Calculated properties

InGaZnO₄ (amorphous, quench rate = 270 K/ps), H atom (neighbours Zn at 1.65 Å (which has 3 O), Ga at 1.70 Å (4 O); nearest O at 2.43 and 2.44 Å) at an O vacancy holding one H (charge 0; as H on metal; the missing O was bonded to 1 In, 1 Ga and 1 Zn; nearest metals Zn at 1.4 Å, Ga at 2.0 Å, In at 3.0 Å, In at 3.2 Å and Ga at 3.3 Å); HSE06 on r2SCAN geometries (remark: a learned potential made the glass; it may ionize in a larger cell; this form is never the stable one in HSE06); s contribution to the local spin moment in the PAW sphere: 0.003 electrons
amorphous 1:1:2 indium-gallium-zinc oxide, Zn atom (neighbours O at 1.94, 1.97, 1.98 and 2.07 Å; nearest metal Zn at 2.77 Å; 4.98 Å from the defect) at an O vacancy (charge +1; the missing O was bonded to 1 Ga and 2 Zn; nearest metals Ga at 1.9 Å, Zn at 2.1 Å, Zn at 2.5 Å, Zn at 3.2 Å and Ga at 3.3 Å); LAK on r2SCAN geometries (remark: a learned potential made the glass; this form is never the stable one in HSE06); s contribution to the local spin moment in the PAW sphere: 0.002 electrons; α minus β p-electron population in the atom's PAW sphere: 0.002 electrons; net spin of d character in the atom's projector augmented-wave sphere: 0.003 electrons
amorphous In-Ga mixed oxide with a molar In-to-Ga ratio of 1:2, In atom (neighbours O at 2.11, 2.17 and 2.23 Å; H at 2.11 Å; nearest metal Ga at 3.19 Å; 2.07 Å from the defect) with the most spin in its sphere at an O vacancy holding one H (charge 0; as H on metal; the missing O was bonded to 1 In and 3 Ga; nearest metals Ga at 2.1 Å, In at 2.1 Å, Ga at 2.3 Å, Ga at 2.4 Å and Ga at 3.3 Å); HSE06 on r2SCAN geometries (remark: a learned potential made the glass; this form is never the stable one in HSE06); s contribution to the local spin moment in the PAW sphere: 0.243 electrons; α minus β p-electron population in the atom's PAW sphere: 0.076 electrons; net spin of d character in the atom's projector augmented-wave sphere: 0.000 electrons
amorphous Ga-Zn mixed oxide with a molar Ga-to-Zn ratio of 5:1, Ga atom (neighbours O at 1.81, 1.84, 1.85 and 1.91 Å; H at 2.04 Å; nearest metal Zn at 3.04 Å; 2.04 Å from the defect) at interstitial H (charge 0; as H on metal; nearest metals Ga at 2.0 Å, Ga at 2.1 Å, Ga at 2.3 Å, Ga at 2.5 Å and Ga at 3.0 Å); LAK on r2SCAN geometries (remark: a learned potential made the glass; this form is never the stable one in HSE06); s contribution to the local spin moment in the PAW sphere: -0.007 electrons; α minus β p-electron population in the atom's PAW sphere: -0.007 electrons; net spin of d character in the atom's projector augmented-wave sphere: 0.010 electrons
amorphous Ga-Zn oxide (Ga:Zn = 1:5), Ga atom (neighbours O at 1.82, 1.84, 1.86 and 1.88 Å; nearest metal Zn at 2.80 Å; 2.32 Å from the defect) at an O vacancy (charge +1; the missing O was bonded to 1 Ga and 3 Zn; nearest metals Zn at 1.4 Å, Zn at 2.1 Å, Zn at 2.2 Å, Ga at 2.3 Å and Zn at 3.4 Å); LAK on r2SCAN geometries (remark: a learned potential made the glass; this form is never the stable one in HSE06); s contribution to the local spin moment in the PAW sphere: -0.003 electrons; α minus β p-electron population in the atom's PAW sphere: -0.004 electrons; net spin of d character in the atom's projector augmented-wave sphere: 0.001 electrons
amorphous In-Ga mixed oxide with a molar In-to-Ga ratio of 1:1, In atom (neighbours O at 2.04, 2.07 and 2.20 Å; nearest metal Ga at 3.03 Å; 1.58 Å from the defect) with the most spin in its sphere at an O vacancy holding one H (charge 0; as H on metal; the missing O was bonded to 1 In and 2 Ga; nearest metals In at 1.6 Å, Ga at 2.0 Å, Ga at 2.7 Å, Ga at 3.5 Å and In at 3.7 Å); HSE06 on r2SCAN geometries (remark: a learned potential made the glass; this form is never the stable one in HSE06); s contribution to the local spin moment in the PAW sphere: 0.179 electrons; α minus β p-electron population in the atom's PAW sphere: 0.113 electrons; net spin of d character in the atom's projector augmented-wave sphere: -0.001 electrons
a-Ga₂O₃, O atom (neighbours Ga at 1.87 Å (which has 3 O), Ga at 1.95 Å (5 O), Ga at 1.95 Å (4 O); 1.91 Å from the defect) at an O vacancy holding one H (charge 0; as H on metal; the missing O was bonded to 3 Ga; nearest metals Ga at 1.2 Å, Ga at 1.8 Å, Ga at 2.5 Å, Ga at 3.1 Å and Ga at 3.2 Å); r²SCAN (remark: a learned potential made the glass; this form is never the stable one in HSE06); s contribution to the local spin moment in the PAW sphere: 0.004 electrons; α minus β p-electron population in the atom's PAW sphere: 0.074 electrons
amorphous 2:1:1 indium-gallium-zinc oxide, O atom (neighbours Ga at 1.83 Å (which has 4 O), Zn at 1.92 Å (3 O), Zn at 1.97 Å (3 O); 3.11 Å from the defect) at an O vacancy (charge +1; the missing O was bonded to 3 In and 1 Zn; nearest metals Zn at 1.9 Å, In at 2.0 Å, In at 2.4 Å, In at 2.7 Å and Zn at 3.5 Å); r²SCAN (remark: a learned potential made the glass; this form is never the stable one in HSE06); s contribution to the local spin moment in the PAW sphere: 0.004 electrons; α minus β p-electron population in the atom's PAW sphere: 0.048 electrons
amorphous In-Zn mixed oxide with a molar In-to-Zn ratio of 1:3, In atom (neighbours O at 2.12, 2.13, 2.21, 2.24 and 2.25 Å; nearest metal Zn at 2.90 Å; 4.15 Å from the defect) at an O vacancy (charge +1; the missing O was bonded to 1 In and 3 Zn; nearest metals Zn at 1.8 Å, Zn at 2.0 Å, Zn at 2.4 Å, In at 2.6 Å and Zn at 3.1 Å); LAK on r2SCAN geometries (remark: a learned potential made the glass; it may ionize in a larger cell; this form is never the stable one in HSE06); s contribution to the local spin moment in the PAW sphere: 0.002 electrons; α minus β p-electron population in the atom's PAW sphere: 0.001 electrons; net spin of d character in the atom's projector augmented-wave sphere: 0.000 electrons
amorphous 1:3:2 indium-gallium-zinc oxide, Ga atom (neighbours O at 1.81, 1.82, 1.89 and 1.93 Å; nearest metal Ga at 2.98 Å; 4.7 Å from the defect) at an O vacancy (charge +1; the missing O was bonded to 2 Ga and 1 Zn; nearest metals Ga at 1.8 Å, Ga at 1.9 Å, Zn at 2.7 Å, Ga at 3.5 Å and Zn at 3.6 Å); HSE06 on r2SCAN geometries (remark: a learned potential made the glass; this form is never the stable one in HSE06); s contribution to the local spin moment in the PAW sphere: 0.001 electrons; α minus β p-electron population in the atom's PAW sphere: 0.002 electrons; net spin of d character in the atom's projector augmented-wave sphere: 0.001 electrons
amorphous 4:2:3 indium-gallium-zinc oxide, In atom (neighbours O at 2.08, 2.12, 2.24, 2.26, 2.27 and 2.35 Å; nearest metal In at 2.89 Å; 5.55 Å from the defect) at an O vacancy holding one H (charge 0; as H on metal; the missing O was bonded to 2 In and 1 Zn; nearest metals In at 1.8 Å, Zn at 2.0 Å, In at 2.2 Å, In at 3.5 Å and Ga at 3.5 Å); LAK on r2SCAN geometries (remark: a learned potential made the glass; it may ionize in a larger cell; this form is never the stable one in HSE06); s contribution to the local spin moment in the PAW sphere: 0.002 electrons; α minus β p-electron population in the atom's PAW sphere: 0.002 electrons; net spin of d character in the atom's projector augmented-wave sphere: 0.001 electrons
amorphous In-Zn mixed oxide with a molar In-to-Zn ratio of 1:1, In atom (neighbours O at 2.07, 2.11, 2.12, 2.17 and 2.32 Å; nearest metal Zn at 3.05 Å; 4.99 Å from the defect) at an O vacancy (charge +1; the missing O was bonded to 2 In and 1 Zn; nearest metals In at 2.0 Å, Zn at 2.1 Å, In at 2.2 Å, In at 3.1 Å and In at 3.3 Å); HSE06 on r2SCAN geometries (remark: a learned potential made the glass; it may ionize in a larger cell; this form is never the stable one in HSE06); s contribution to the local spin moment in the PAW sphere: 0.002 electrons; α minus β p-electron population in the atom's PAW sphere: 0.001 electrons; net spin of d character in the atom's projector augmented-wave sphere: 0.001 electrons
amorphous 1:1:4 indium-gallium-zinc oxide, O atom (neighbours Zn at 1.84 Å (which has 3 O), Zn at 1.94 Å (4 O), Zn at 1.95 Å (4 O); 2.95 Å from the defect) at an O vacancy (charge +1; the missing O was bonded to 1 Ga and 3 Zn; nearest metals Ga at 1.7 Å, Zn at 1.7 Å, Zn at 2.2 Å, Zn at 2.6 Å and Zn at 2.9 Å); HSE06 on r2SCAN geometries (remark: a learned potential made the glass; this form is never the stable one in HSE06); s contribution to the local spin moment in the PAW sphere: 0.003 electrons; α minus β p-electron population in the atom's PAW sphere: 0.066 electrons
amorphous Ga-Zn oxide (Ga:Zn = 2:1), Zn atom (neighbours O at 1.93, 1.97 and 1.99 Å; nearest metal Ga at 2.96 Å; 1.99 Å from the defect) at an O vacancy (charge +1; the missing O was bonded to 2 Ga and 1 Zn; nearest metals Ga at 1.9 Å, Zn at 2.0 Å, Ga at 2.2 Å, Ga at 3.2 Å and Ga at 3.5 Å); r²SCAN (remark: a learned potential made the glass; this form is never the stable one in HSE06); s contribution to the local spin moment in the PAW sphere: 0.009 electrons; α minus β p-electron population in the atom's PAW sphere: 0.017 electrons; net spin of d character in the atom's projector augmented-wave sphere: 0.013 electrons
amorphous In-Ga mixed oxide with a molar In-to-Ga ratio of 1:5, In atom (neighbours O at 2.08, 2.11, 2.11, 2.11 and 2.35 Å; nearest metal Ga at 3.17 Å; 2.85 Å from the defect) at an O vacancy holding two H (charge +1; as two H on metals; the missing O was bonded to 1 In and 3 Ga; nearest metals Ga at 2.1 Å, Ga at 2.3 Å, In at 2.3 Å, Ga at 2.9 Å and In at 3.6 Å); r²SCAN (remark: a learned potential made the glass; the structure isn't a minimum in HSE06; this form is never the stable one in HSE06); s contribution to the local spin moment in the PAW sphere: -0.002 electrons; α minus β p-electron population in the atom's PAW sphere: -0.002 electrons; net spin of d character in the atom's projector augmented-wave sphere: -0.001 electrons
amorphous Ga-Zn mixed oxide with a molar Ga-to-Zn ratio of 1:1, Ga atom (neighbours O at 1.83, 1.88, 1.94 and 2.08 Å; nearest metal Ga at 2.72 Å; 1.84 Å from the defect) at an O vacancy (charge +1; the missing O was bonded to 2 Ga and 1 Zn; nearest metals Ga at 1.6 Å, Ga at 1.8 Å, Zn at 2.5 Å, Ga at 3.0 Å and Zn at 3.3 Å); LAK on r2SCAN geometries (remark: a learned potential made the glass; this form is never the stable one in HSE06); s contribution to the local spin moment in the PAW sphere: 0.020 electrons; α minus β p-electron population in the atom's PAW sphere: 0.042 electrons; net spin of d character in the atom's projector augmented-wave sphere: 0.017 electrons